[DFT-r2SCAN] Cl at the Σ7 (321)[-111] symmetric tilt grain boundary in fcc Rh, one solute atom per 0.81 nm² (remark: not checked against measurements; the host has moments that may be an artifact): segregation energy to the free surface, referenced to a substitutional solute in bulk Rh, most favourable site on either fracture surface (negative favours segregation) = -5.22 eV